{"formula": "GeHf2C3", "sg": "P3m1, no. 156", "xc": "GGA-PBEsol", "elastic modulus C13 [GPa]": 107.2, "elastic modulus C33 [GPa]": 295.9, "elastic modulus C44 [GPa]": 28.52, "Poisson's ratio (Hill)": 0.356, "longitudinal wave velocity of the polycrystalline aggregate [km/s]": 5.035, "aggregate shear-wave velocity V_S [km/s]": 2.383}
{"formula": "Zr6Ti4CuAg", "sg": "I4/mmm, no. 139", "xc": "SCAN+rVV10", "mean density of states in a window of roughly ±0.4 eV centred on E_F [states/eV per atom]": 1.086}
{"formula": "Ga3Al2AsSb4", "sg": "Imm2, no. 44", "case": "under uniaxial strain of -0.75% in the [010] direction", "xc": "PET-OMat-S (machine-learned potential)", "remark": "without LO-TO splitting", "ω_max(Γ) [cm^-1]": 335}
{"formula": "NbSi5Mo2Ru4", "sg": "I4/mmm", "xc": "HSE06 hybrid DFT", "E_form [eV/atom]": -0.5}